Calculated properties

Mo3 S3 Se7 W2 (Cm, no. 8), sheet, 1-layer by r2SCANh (remark: doubtful) => ionisation energy 5.92 eV
Ge1 O8 Si3 (C2, no. 5), substitutional B on the Si site (site 1 of 2), 1 of 6 replaced by optB88-vdW => cell spin magnetic moment 1 μ_B, largest local spin magnetic moment μ_spin 0.263 μ_B